First-principles data

r²SCAN+rVV10 gives Rb₂KNpSe₄ (space group No. 10) a DOS effective mass m_d* of the conduction band of 3.7 m₀, a 300 K effective density of conduction-band states N_C of 1.8e+20 cm⁻³, a splitting between the lowest CB and the next like-spin CB of 0.08 eV, a m_h* of 4.3 m₀, a valence band DOS mass of 4.8 m₀ and an effective density of states at the valence band edge at room temperature of 2.6e+20 cm⁻³. r²SCAN gives La5ScMg2 (space group I4/mmm) a crystal density of 4.99 g/cm³. r²SCAN gives CaPdO₃ (space group No. 63) a K_0 of 161 GPa. r²SCAN shifted to the HSE06 gap predicts that Ag2BeGeSe4 (space group I-4) has a RI at 589 nm (polarization ⊥ c) of 3.24 and a refractive index along the c axis at 589 nm of 3.14.